First-principles data

Within r2SCAN with spin–orbit coupling, hole carriers in PdHg2Tl2Cl8 (C2/m, #12) (remark: The holes are so heavy that they may hop rather than move in bands, which the calculation assumes) is found to have a thermopower S with 1e+18 carriers/cm³ at 900 K of 817 μV K⁻¹, a thermopower S with 1e+19 carriers/cm³ at 900 K of 623 μV K⁻¹, a thermopower S with 1e+20 carriers/cm³ at 900 K of 425 μV K⁻¹ and a thermopower S with 1e+21 carriers/cm³ at 900 K of 229 μV K⁻¹.
gamma-Ta2Ba4O9 (P6_3/m, #176) was studied in r2SCAN meta-GGA, where its phonon free energy at 50 K equals 52 meV per atom, its phonon free energy at 100 K equals 48 meV per atom, its phonon free energy at 200 K equals 32 meV per atom, its phonon free energy at 298 K equals 8 meV per atom, its phonon free energy at 600 K equals -106 meV per atom and its phonon free energy at 1000 K equals -314 meV per atom.
Within r2SCAN with spin–orbit coupling, conduction-band electrons in Lu4Ca3O9 (R3, #146) is found to have a thermopower S with 1e+18 carriers/cm³ at 600 K of -477 μV K⁻¹, a thermopower S with 1e+19 carriers/cm³ at 600 K of -282 μV K⁻¹ and a thermopower S with 1e+20 carriers/cm³ at 600 K of -113 μV K⁻¹.
Within r2SCAN meta-GGA, magnesium selenite (Pnma, #62) is found to have a ΔHf of -1.75 eV/atom. Experiment gives MgSeO3 (amorphous) a formation enthalpy of -892.22 kJ/mol, or -1.8494 eV/atom (298 K).
Within r2SCAN meta-GGA, DyRbO2 (R-3m, #166) (300 K) is found to have a phonon frequency at 50% of cumulative κ_lat (grain size 100 nm) of 93 cm-1 and a phonon frequency at 90% of cumulative κ_lat (grain size 100 nm) of 174 cm-1.
Within r2SCAN+U, WOF3 (P212121) is found to have a maximum phonon frequency of 938 cm-1, a highest long-wavelength LO phonon frequency ωLO of 938 cm-1, a mean phonon frequency of 329 cm-1, a Debye temperature ΘD based on the mean phonon frequency ⟨ω⟩ of 631 K, a maximum phonon gap of 83 cm-1 and a ZPE of 61.2 meV per atom.
MnLaO4 (P2_1/c, #14) was studied in r2SCAN+U, where its rms vibrational amplitude of lanthanum along a single axis at T = 0 K equals 0.035 Å, its rms vibrational amplitude of manganese along a single axis at T = 0 K equals 0.039 Å and its rms vibrational amplitude of oxygen along a single axis at T = 0 K equals 0.063 Å.
Hole carriers in NaKO (P4/nmm, #129) was studied in HSE06 with spin–orbit coupling, where its thermopower S with 1e+18 carriers/cm³ at 900 K equals 916 μV K⁻¹, its thermopower S with 1e+19 carriers/cm³ at 900 K equals 718 μV K⁻¹, its thermopower S with 1e+20 carriers/cm³ at 900 K equals 520 μV K⁻¹ and its thermopower S with 1e+21 carriers/cm³ at 900 K equals 326 μV K⁻¹.
Hole carriers in PdSr4O6 (R-3c, #167) was studied in r2SCAN with spin–orbit coupling, where its thermopower S with 1e+18 carriers/cm³ at room temperature equals 590 μV K⁻¹, its thermopower S with 1e+19 carriers/cm³ at room temperature equals 394 μV K⁻¹, its thermopower S with 1e+20 carriers/cm³ at room temperature equals 214 μV K⁻¹ and its thermopower S with 1e+21 carriers/cm³ at room temperature equals 101 μV K⁻¹.
Within r2SCAN meta-GGA, δ-strontium metasilicate is found to have an explicit (electron-phonon) part of the temperature derivative of the energy gap at room temperature of -1.23 meV/K, an explicit (electron-phonon) part of the zero-point shift of Eg of -661 meV and a fixed-lattice el-ph ΔEg(300 K) including ZPR of -888 meV.
ZnCu2SiTe2Se2 (C2, #5) was studied in HSE06 with spin–orbit coupling, where its intrinsic S(600 K) along the σ_max axis equals -571 μV K⁻¹, its intrinsic S(900 K) along the σ_max axis equals -364 μV K⁻¹, its S (undoped, second-best conducting axis, 600 K) equals -501 μV K⁻¹, its S (undoped, second-best conducting axis, 900 K) equals -372 μV K⁻¹, its zero-doping Seebeck coefficient at 600 K in the third most conductive principal direction equals -598 μV K⁻¹ and its zero-doping Seebeck coefficient at 900 K in the third most conductive principal direction equals -312 μV K⁻¹.
Conduction-band electrons in aluminium orthovanadate (C222_1, #20) was studied in r2SCAN with spin–orbit coupling, where its thermopower S with 1e+18 carriers/cm³ at 900 K equals -847 μV K⁻¹, its thermopower S with 1e+19 carriers/cm³ at 900 K equals -648 μV K⁻¹, its thermopower S with 1e+20 carriers/cm³ at 900 K equals -450 μV K⁻¹ and its thermopower S with 1e+21 carriers/cm³ at 900 K equals -251 μV K⁻¹.
Conduction-band electrons in terbium oxide telluride (I4/mmm, #139) was studied in HSE06 hybrid DFT, where its thermopower S with 1e+18 carriers/cm³ at 600 K equals -685 μV K⁻¹, its thermopower S with 1e+19 carriers/cm³ at 600 K equals -487 μV K⁻¹, its thermopower S with 1e+20 carriers/cm³ at 600 K equals -288 μV K⁻¹ and its thermopower S with 1e+21 carriers/cm³ at 600 K equals -93 μV K⁻¹.
ordered SrSe0.2S0.8 (C2/m, #12) (600 K) was studied in r2SCAN+rVV10, where its cubic anharmonic force as a percentage of the harmonic force at classical thermal displacements equals 24, its percentage contribution of four-phonon processes to the scattering of heat-carrying phonons equals 12 and its Wigner coherence term as a percentage of total κL equals 7.
AlIn2ScO6 (R3, #146) was studied in r2SCAN meta-GGA, where its highest linear electro-optical (Pockels) coefficient equals 3.62 pm/V, its largest EO figure of merit n³r equals 28.6 pm/V and its maximum electro-optic figure of merit n³r/ε (ε along the field) equals 1.75 pm/V.
Within r2SCAN+rVV10, GaCa2SbSe5 (Cmc2_1, #36) (300 K) is found to have a κph ∥ a of 1.5 W/(m·K), a κ_lat (b axis) of 0.62 W/(m·K) and a lattice thermal conductivity along the c axis of 0.76 W/(m·K).
Within r2SCAN+U, NiAsO4 (I4_1md, #109) (300 K) is found to have a Λ_median of heat-carrying phonons of 32 nm, a median velocity of the phonons responsible for heat conduction of 4.2 km s⁻¹ and a median relaxation time of heat-carrying phonons of 6.9 ps.
Within r2SCAN meta-GGA, monoclinic strontium metaniobate (300 K) is found to have a κph ∥ a of 5.1 W/(m·K), a κ_lat (b axis) of 3.6 W/(m·K) and a lattice thermal conductivity along the c axis of 3.5 W/(m·K).
Cd2TeSe (I-42d) was studied in r2SCAN with spin–orbit coupling (remark: The undoped crystal's own electrons and holes change the coefficient by 10 μV/K or more up to 10¹⁸ per cm³ at 900 K, and the second set's often at heavier doping and lower temperature too. Those values hang on the gap, and on giving electrons and holes the same relaxation time. r2SCAN usually makes a gap too narrow. HSE06 gives these bands a gap of 1.27 eV), where its intrinsic σ/τ at 600 K equals 0.00054 ×10¹⁸ per Ω m s and its intrinsic σ/τ at 900 K equals 0.019 ×10¹⁸ per Ω m s.
Within r2SCAN meta-GGA, kotoite-type cadmium orthoborate (300 K) is found to have a phonon frequency at 50% of cumulative κ_lat (grain size 100 nm) of 61 cm-1 and a phonon frequency at 90% of cumulative κ_lat (grain size 100 nm) of 194 cm-1.
Within HSE06 with spin–orbit coupling, electrons in cubic KCdF3 (Pm-3m) is found to have a peak relaxation-time-normalized power factor at room temperature of 2.9 ×10¹⁰ W/(m K² s), a peak relaxation-time-normalized power factor at 600 K of 8.1 ×10¹⁰ W/(m K² s) and a peak relaxation-time-normalized power factor at 900 K of 15 ×10¹⁰ W/(m K² s).
Within r2SCAN+U, the Ba 3d5/2 core level of BaV10O15 (Cmce) is found to have a BE relative to the VBM of 778.93 eV.
low-barium disilicate was studied in r2SCAN meta-GGA, where its electron Fröhlich coupling constant equals 3.48, its polaronic binding energy of a conduction electron equals 159 meV, its electron polaron mass equals 1.1 m0 and its effective longitudinal optical phonon frequency equals 43 meV.
Within r2SCAN+rVV10 and r2SCAN, 6H-cadmium diiodide (P3m1, #156) is found to have a dominant Raman mode frequency of 112 cm-1, a Raman peak area percent (strongest line) of 83, a Raman efficiency (strongest line) of 1800 ×10⁻⁹ per cm per sr, a total Raman scattering efficiency of 2100 ×10⁻⁹ per cm per sr and a directionally averaged high-frequency permittivity of 4.83. Experimentally, CdI2 (phase not stated) has an electronic permittivity of 4.3 (along c, infrared reflectivity).
half-Heusler PtMnSb was studied in r2SCAN meta-GGA, where its average second-order on-site IFC of Mn atoms equals 96 N/m, its average second-order on-site IFC of Pt atoms equals 149 N/m and its average second-order on-site IFC of Sb atoms equals 156 N/m.
Conduction-band electrons in Sr5OS4 (I4, #79) was studied in HSE06 with spin–orbit coupling, where its thermopower S with 1e+18 carriers/cm³ at room temperature equals -511 μV K⁻¹, its thermopower S with 1e+19 carriers/cm³ at room temperature equals -315 μV K⁻¹, its thermopower S with 1e+20 carriers/cm³ at room temperature equals -137 μV K⁻¹ and its thermopower S with 1e+21 carriers/cm³ at room temperature equals -27 μV K⁻¹.
Within r2SCAN+U, magnesium manganese(III) oxide (I4_1/a, #88) (300 K) is found to have a phonon frequency at 50% of cumulative κ_lat (grain size 100 nm) of 105 cm-1 and a phonon frequency at 90% of cumulative κ_lat (grain size 100 nm) of 290 cm-1.
Within r2SCAN+rVV10, germanous oxide (Pca2_1, #29) is found to have a root-mean-square displacement of germanium atoms along a at 298 K of 0.102 Å, an rms displacement of Ge along the b axis at 298 K of 0.114 Å, a u_rms of Ge along c at 298 K of 0.094 Å, a root-mean-square displacement of oxygen atoms along a at 298 K of 0.100 Å, an rms displacement of O along the b axis at 298 K of 0.136 Å and a u_rms of O along c at 298 K of 0.091 Å.
cesium diiodobromide (Pnma, #62) (300 K) was studied in r2SCAN+rVV10, where its phonon thermal conductivity (κph) equals 0.34 W/(m·K), its lattice thermal conductivity κl in the absence of isotopic disorder equals 0.34 W/(m·K), its lattice thermal conductivity at a grain size of 100 nm equals 0.30 W/(m·K), its thermal diffusivity due to phonons equals 0.35 mm²/s, its volumetric specific heat at constant volume equals 0.96 MJ/(m³ K) and its heat-capacity-weighted anharmonic linewidth-to-frequency ratio in percent equals 6.1.
Within r2SCAN meta-GGA, GaAlSe2 (I4/mcm) (remark: has imaginary modes) is found to have a high-frequency dielectric constant of 9.21, a refractive index (RI) of 3.03, a birefringence of 0.084, a reflectance R (hν < Eg) of 0.254, an electronic polarizability of 16.7 Å³ per formula unit and a highest infrared-active longitudinal optical mode frequency of 376 cm-1.
Within r2SCAN meta-GGA, SrCa2F6 (I4/mmm) is found to have a distance to the convex hull of 14 meV per atom, an E_coh per atom of 5.48 eV/atom and a D_calc of 3.63 g/cm³.
Within r2SCAN meta-GGA, Zr7Ca2O16 (R-3, #148) (300 K) is found to have a cubic anharmonic force as a percentage of the harmonic force at classical thermal displacements of 13, a percentage contribution of four-phonon processes to the scattering of heat-carrying phonons of 5 and a Wigner coherence term as a percentage of total κL of 16.